DFT results

When hexagonal InGaSSe (P6$_{3}$mc) is calculated with rev-vdW-DF2, the formation energy is -0.55 eV per atom.